Computed values

Pb3Mo on amorphous Al2O3 | r2SCAN with HSE06 band edges (remark: a learned potential made the glass; doubtful) | Schottky barrier to the valence band: 4.31 eV